reaction H2* → 2 H* on Mo(110) precovered with 2.3 PhEt per nm², 1.75 nm² cell, PhEt: ethylbenzene; rev-vdW-DF2 (remark: this method missed its lab check on clean surfaces' barriers); activation energy of the reverse reaction from the separately adsorbed products 1.03 eV; saddle-point energy with respect to the gaseous reactant -0.33 eV
amorphous oxide with a metal composition of In:Ga:Zn = 2:1:1, In atom (bonded to 5 O; 2.75 Å from the defect) at interstitial H (charge +1; as a hydroxyl; nearest metals Zn at 2.4 Å, Ga at 2.5 Å, In at 2.6 Å, In at 2.7 Å and In at 2.7 Å); DFT (r2SCAN) (remark: not checked against measurements; a learned potential made the glass; without the cell's charged background, about 0.2 eV higher per unit of positive charge; with the core hole its sign may differ); initial-state In 1s binding energy relative to the average for indium in the defect-free film 0.23 eV; initial-state contribution to the In 1s binding energy shift, referenced to the same atom with no defect present 0.16 eV
amorphous In-Zn-O with In:Zn = 1:2, O atom (of a hydroxyl; neighbours Zn at 2.03 Å (which has 4 O), In at 2.20 Å (6 O); H at 0.985 Å; 0.99 Å from the defect) at interstitial H (charge -1; as a hydroxyl; nearest metals Zn at 2.4 Å, In at 2.4 Å, In at 2.8 Å, Zn at 3.0 Å and In at 3.0 Å); DFT (r2SCAN) (remark: such values missed their lab check; a learned potential made the glass; it may ionize in a larger cell; metals trap two of the electrons, and in HSE06 such forms are almost never as stable as charge +1; the sign means little, as η is near 1); NQCC C_Q for ¹⁷O 5.83 MHz; electric field gradient asymmetry parameter 0.93
SiMe2(OMe)2 adsorbed on hydroxylated α-Al2O3(0001), with 15.3 bridging OH per nm², molecular adsorption, coverage 0.73 nm⁻²; r2SCAN+rVV10 in VASP (remark: not checked against measurements); E_ads (negative for stable adsorption) -0.81 eV
gas-phase dissociation GaMe2(SiMe3) → GaMe2 + SiMe3; PBE0-D3(BJ)//ωB97X-D3(BJ) (remark: not checked against measurements); 0 K bond dissociation energy 2.84 eV
SiH4 adsorbed on InP(100)-(2×2), ending in P dimers with one H each, molecular adsorption, coverage 0.72 nm⁻²; r2SCAN+rVV10; deformation energy of the substrate 0.00 eV; E(adsorbate in adsorbed geometry) − E(relaxed free adsorbate) 0.00 eV; adsorbate-surface interaction energy relative to the deformed fragments -0.29 eV; nonlocal dispersion component of E_ads -0.17 eV; zero-point vibrational energy difference upon adsorption 0.03 eV; harmonic wavenumber of the highest-frequency adsorbate mode 2253 cm-1
monoclinic (P21/c) HfO2 with La on 6.25% of the cation sites, Si on 3.12% of the cation sites and compensating vacancies on 1.56% of the O sites, stress-free, one quasi-random Hf29La2SiO63 cell; r2SCAN+rVV10; average Born effective charge of La 4.25 e; average Born effective charge of Hf 5.10 e; average Born effective charge of Si 4.01 e; average Born effective charge of O -2.55 e
CH2C(C)CH2O(a) → CH2C(C)CHO(a) + H(a) on the Ru(10-15) facet; optB88-vdW//rev-vdW-DF2 (remark: not checked against measurements); reaction energy at infinite separation of the adsorbed species -0.23 eV
HfO2 (#14), (001) cleavage, baddeleyite structure, axes a < b < c, β = 100°, cut between atomic planes 0.21 Å apart, with O outermost on both sides, reconstructed in a cell of 5.11 × 10.36 Å; DFT (r2SCAN) (remark: not checked against measurements); relaxed cleavage energy (sum over both faces, most stable structure found in r2SCAN) 3.38 J/m^2
reaction Ir(C2H4)2(Cp)* + H* → Ir(C2H4)2* + CpH* on Ir(111); RPBE//rev-vdW-DF2 (remark: this method puts whole depositions too far uphill); reaction energy at infinite separation of the adsorbed species -1.52 eV
the gas-phase reaction GeMe3(iPr) → GeHMe3 + propene; r2SCAN-D4//PBE0-D3(BJ) (remark: not checked against measurements); ΔH^‡(298 K), single step 373.2 kJ/mol
gaseous MoEtCl3⁻, quartet, anion of: trichloro(ethyl)molybdenum; ωB97M-V//ωB97X-D3(BJ) (remark: the doublet is spin-contaminated, so the true gap may differ much); electronic energy of the S = 1/2 state relative to the S = 3/2 state 0.53 eV
the gas-phase dissociative electron attachment e⁻ + BMeI2 → BMeI⁻ + I; PBE0-D3(BJ)//ωB97X-D3(BJ) (remark: not checked against measurements); 0 K thermochemical threshold energy 2.66 eV
dissociative ionization of gaseous Te(CF3)Cl into Te(CF3) + Cl⁺ + 2 e⁻ by electron impact; PBE0-D3(BJ)//ωB97X-D3(BJ) (remark: not checked against measurements); 0 K thermochemical threshold energy 15.56 eV
Nb(110) with a terrace Cl coverage of 4.9 nm⁻², etch step *NbOCl2 + *Cl → NbOCl3(g) (the Nb is an adatom, and takes Cl from the terrace), 1.23 nm² slab cell; rev-vdW-DF2//r2SCAN+rVV10 (remark: not checked against measurements; the initial surface has a lower form); ΔE_r for forming the separated products 4.31 eV; energy of reaction to the adsorbed products, desorption energy not included -0.17 eV
F occupying the oxygen site in a-InGaZnO4 cooled from the melt at 270 K/ps, per-site values, averaged; HSE06 (relaxed in HSE06) (remark: a learned potential made the glass; not checked against measurements; some of its traps are shallow in r2SCAN, and may ionise in a larger cell); (+/-) level's depth below the conduction band minimum -0.56 eV
amorphous oxide with a metal composition of In:Ga:Zn = 4:2:3, O atom (bonded to 2 In, 1 Ga and 1 Zn at 1.98 to 2.21 Å), non-defective cell, melt-quench realization 4; DFT (r2SCAN) (remark: such values missed their lab check; a learned potential made the glass); NQCC C_Q for ¹⁷O 1.84 MHz; electric field gradient asymmetry parameter 0.25
the aqueous cleavage of the Si-Si bond of Si(OH)F2-SiH3 (a cluster model of silicon) by HF2⁻, 3 further explicit waters, etchant at 1 mol/L, associative path; r2SCAN-D4/SMD//B3LYP-D4 (remark: this method missed its lab check); Gibbs energy change ΔG for forming the prereaction complex from the separated reactants at 25 °C 9.9 kJ/mol; relative Gibbs energy of TS1 (Si-F bond forming and H transfer, 25 °C, separated reactants taken as zero) 18.8 kJ/mol; ΔG for forming the first intermediate, an adduct, from the separate reactants at 25 °C -7.1 kJ/mol; ΔG‡ of TS2 measured from the separated reactants at 25 °C (Si–F formation with 3 H transfers) 28.9 kJ/mol; free energy of intermediate 2 (an adduct) with respect to the isolated reactants at 25 °C -13.3 kJ/mol; Gibbs energy of the third transition state relative to the separated reactants (Si-Si breaks, 25 °C) 43.6 kJ/mol
dissociation of adsorbed Ta(NH)Cl3 to adsorbed TaCl3 and NH on N-terminated ε-TaN(10-11); RPBE//rev-vdW-DF2 (remark: the saddle has no imaginary mode on a rigid slab; the barrier may be too low, as DFT didn't follow the whole path); activation barrier relative to the adsorbed reactant 0.83 eV
gaseous SnCl2(NMe2)2⁺, doublet, cation of: dichlorobis(dimethylamido)tin; ωB97X-D3(BJ); min. Hirshfeld spin pop., single NMe2 ligand 0.00; maximum integrated Hirshfeld spin density on one dimethylamino group 0.97
Bi-substituted SiGe (F-43m, Ge-site dopant fraction 6.25%, dopant concentration 1.5×10²¹ cm⁻³), chemically ordered alloy, periodic neutral impurities, r2SCAN lattice of the undoped host, spin-orbit coupling neglected; TASK on r2SCAN geometries (remark: the same calculation in HSE06 missed its lab check; the sampled k-points may miss some valleys); electron optical effective mass 0.372 m_e; bare plasma energy 2.33 eV
MgO, magnesium monovacancy (V(Mg)), charge +2, spin 2, about D4h symmetry, nucleus: Mg with 6 O at 2.06 to 2.11 Å, 4.74 Å from the atom with the most spin, mean of 2 alike; hybrid DFT (HSE06) (remark: HSE06, which gave the structure, may spread the hole too far; the isotropic part lacks core polarization); ²⁵Mg isotropic hyperfine coupling constant 0.46 MHz; dipolar hyperfine constant b(²⁵Mg) with A∥ = a + 2b -0.10 MHz
Pca2₁ HfO2 with 3.12% Be on cation sites, compensated by vacancies on 1.56% of O sites, (111) film, ε_xx = ε_yy = 0%, single SQS cell (Hf31BeO63); DFT (r2SCAN) (remark: not checked against measurements); unit-cell edge length a 5.254 Å; b 5.042 Å; unit-cell parameter c 5.041 Å
surface reaction AlHCl_ads → AlH_ads + Cl_ads on Al3Sc(111), Al/Sc termination; optB88-vdW//rev-vdW-DF2 (remark: the same calculation in rev-vdW-DF2 missed its lab check); activation barrier relative to the adsorbed reactant 0.29 eV
H_i in a-In-Zn-O (In:Zn = 1:5), realization no. 2 of the 150-atom cell; HSE06 (relaxed in HSE06) + transition-state theory with r2SCAN prefactors (remark: a learned potential made the glass; the activation energy is too high, to judge by measurements); defect diffusivity at 100 °C in charge state +1, as log10(D in cm²/s) -18.2; defect diffusivity at 200 °C in charge state +1, as log10(D in cm²/s) -14.6; defect diffusivity at 300 °C in charge state +1, as log10(D in cm²/s) -12.3; defect diffusivity at 400 °C in charge state +1, as log10(D in cm²/s) -10.7
atomic oxygen occupying a subsurface interstice of aluminum/nickel-terminated NiAl(110), 5.7 O/nm² adlayer (4 per cell), weakest-bound atom placed in its most stable position 2.15 to 4.3 Å beneath the surface, all others adsorbed; r2SCAN+rVV10 on rescaled rev-vdW-DF2 geometries (remark: the same calculation in rev-vdW-DF2 missed its lab check on pure metals; reference state: metastable, as a structure with another adatom moved lies lower); relative energy vs. surface O 2.45 eV
OH⁻-mediated Si–O bond breaking with N(CH3)4⁺ participation in the SiO2 model compound Si(OH)2F-OSiH3 in water, with 3 extra water molecules treated explicitly, 1 mol L⁻¹ preassembled etchant, via an associative pathway; r2SCAN-D4/SMD//B3LYP-D4 (remark: this method missed its lab check); largest free energy barrier at 25 °C measured from the reactants or any preceding minimum 51.2 kJ/mol; log10 of the reaction rate per bond in 1/s from the Eyring equation at 25 °C with the preassociated etchant complex at 1 M 3.8
tetragonal HfO2:Si (P42/nmc, Si at 9.38% of cations), unstressed, disorder represented by a single Hf29Si3O64 quasirandom cell; DFT-LDA (remark: not checked against measurements; the tetragonal cell is distorted, and is tetragonal only on average); min(a_pc, b_pc, c_pc) 4.969 Å; intermediate pseudocubic lattice parameter 4.979 Å; max(a_pc, b_pc, c_pc) 5.146 Å
Al3Nb (#139), cobalt atom occupying an aluminum lattice site (Co(Al)), Al sublattice 4d, Strukturbericht D0_22; RPBE; m_loc(Co defect), sign relative to the total moment of the cell 1.11 Bohr magnetons
gaseous SiHClBr2, name: dibromochlorosilane; binary-encounter-Bethe (BEB) theory on Hartree-Fock orbitals with an ωB97M-V threshold (remark: not checked against measurements); peak electron-impact TICS 13.5 Å²; electron energy at the ionization cross section maximum 66 eV
hydrogen-terminated Si(001)-2×1 surface with one carbon atom just beneath the reaction site, reaction SiH2(g) + H* → SiH3* (insertion in a surface bond) at a surface Si atom, in-plane supercell area 2.36 nm²; r2SCAN+rVV10 (remark: a structure isn't fully relaxed); change in zero-point energy from the separated reactants to the product 0.15 eV
tetragonal HfO2:Ti (P42/nmc, Ti at 6.25% of cations), polar-phase (111) in-plane lattice, ε_∥ = +1%, this phase in its lowest-energy epitaxial orientation, single quasirandom Hf30Ti2O64 supercell; DFT (r2SCAN) (remark: not checked against measurements; the tetragonal cell is distorted, and is tetragonal only on average); theoretical bandgap energy (counting any defect levels) 3.77 eV